Simulation summary

We ran rev-vdW-DF2 on a freestanding sheet of SbSeO (C2) (2 monolayers) and found that its VBM depth below vacuum is 5.29 eV.
We ran DFT-PBEsol on the zinc selenide (010) surface (Pmmn) (12.3-Å-thick slab) and found that its VBM depth below vacuum is 5.58 eV. When ZnSe (F-43m) is measured, the ionisation energy is 6.7 eV (approximate value).
We ran DFT (LDA) on a sheet of HfTiS4 (C2/m) (2 layers) and found that its VBM depth below vacuum is 6.21 eV.
We ran DFT (r2SCAN) on the lithium cadmium borate (110) surface (P-1) (13.1-Å-thick slab) and found that its VBM depth below vacuum is 5.39 eV.
When the Al₂V₂O₇ (001) surface (C2/c) (4.8-Å-thick slab) is calculated with LDA+U, the VBM depth below vacuum is 5.84 eV.
When the Li₂BaSrBi₂ (11-20) surface (P-3m1) (4.9-Å-thick slab) is calculated with DFT (LDA), the VBM depth below vacuum is 2.91 eV.
We ran DFT-PBEsol on a sheet of Ge2Bi2Se5 and found that its VBM depth below vacuum is 5.43 eV.
When a freestanding sheet of cadmium chloride (R-3m) (1L) is calculated with DFT (r2SCAN), the VBM depth below vacuum is 8.36 eV.
When the Ba₂Cu₂Cd₂S₅ (100) surface (C2/m) (6.6-Å-thick slab) is calculated with BEEF-vdW, the VBM depth below vacuum is 3.67 eV.
We ran HSE12s on the (010) surface of Hg2SeTe (Pmn21) (9.0 Å film) and found that its VBM depth below vacuum is 5.55 eV.
When the BiGaO₃ (001) surface (P2₁/c) (3.8-Å-thick slab) is calculated with HISS+SOC, the VBM depth below vacuum is 7.25 eV.
When a freestanding sheet of Sb₂Te₅ (C2/m) (1L) is calculated with HISS+SOC, the VBM depth below vacuum is 5.60 eV.
We ran DFT (LDA) on a freestanding sheet of CaS₂O₆ (R3) (2 monolayers) (remark: doubtful) and found that its VBM depth below vacuum is 8.60 eV.
We ran HSE06+D3 on a sheet of ScBr3 (R-3) (3 layers) (remark: doubtful: the cell may not be fully relaxed) and found that its VBM depth below vacuum is 8.11 eV.
When the ordered SrSe₀.₈Te₀.₂ (001) surface (I4/m) (12.6-Å-thick slab) is calculated with DFT (r2SCAN), the VBM depth below vacuum is 4.74 eV.
When the (101) surface of MgGa2Te4 (I-42m) (5.4 Å film) is calculated with hybrid DFT (HSE06), the VBM depth below vacuum is 5.99 eV.
When the (11-20) surface of WC-type ZrSe (P-6m2) (21.2 Å film) is calculated with hybrid DFT (HSE06), the VBM depth below vacuum is 3.34 eV.
When the Zn₅S₂SeTe₂ (010) surface (Cm) (4.0-Å-thick slab) is calculated with GAM, the VBM depth below vacuum is 5.73 eV.
We ran r2SCAN+D3(BJ)-ATM+SOC on the cesium tribromide (11-20) surface (R-3m) (6.4-Å-thick slab) and found that its VBM depth below vacuum is 6.75 eV.
When the ordered Hg₀.₇₅Zn₀.₂₅Se (100) surface (I-42m) (6.0-Å-thick slab) is calculated with GAM, the VBM depth below vacuum is 5.70 eV.
When the (001) surface of SrCuInS3 (P21/m) (8.1 Å film) is calculated with hybrid DFT (HSE06), the VBM depth below vacuum is 5.55 eV.
When a freestanding sheet of Mn₂GeI₆ (P-31m) (1L) is calculated with hybrid DFT (HSE06) (remark: not the ground state), the VBM depth below vacuum is 6.38 eV.
When the KNa₂VO₄ (100) surface (I-42m) (8.6-Å-thick slab) is calculated with HSE03, the VBM depth below vacuum is 6.97 eV.
When the (010) surface of GaAlSSe2 (Cc) (5.7 Å film) is calculated with PBEsol+D3(BJ), the VBM depth below vacuum is 5.74 eV.
When the KHO (010) surface (P2₁/c) (5.9-Å-thick slab) is calculated with r2SCAN+rVV10, the VBM depth below vacuum is 3.99 eV.
We ran PBEsol+SOC on the BaAg₂SiSe₂Te₂ (110) surface (Fmm2) (10.9-Å-thick slab) and found that its VBM depth below vacuum is 5.00 eV.
We ran sX-LDA on a freestanding sheet of SiBiTe₃ (R-3) (2 monolayers) and found that its VBM depth below vacuum is 5.58 eV.
We ran DFT (LDA) on a freestanding sheet of ordered MoS₀.₅Se₁.₅ (Pmc2₁) (1L) (remark: doubtful) and found that its VBM depth below vacuum is 6.01 eV.
When the (100) surface of AgHg2AlSe4 (I-42m) (9.0 Å film) is calculated with DFT-PBEsol, the VBM depth below vacuum is 5.87 eV.
When the B₅As₃Sb₂ (100) surface (C2) (15.7-Å-thick slab) is calculated with DFT (r2SCAN), the VBM depth below vacuum is 5.45 eV.
We ran DFT-PBEsol on the (010) surface of In2MnNiO6 (P21/c) (10.6 Å film) and found that its VBM depth below vacuum is 5.53 eV.
When the ordered In₀.₅Ga₀.₅P (11-20) surface (R-3m) (8.0-Å-thick slab) is calculated with WC, the VBM depth below vacuum is 4.86 eV.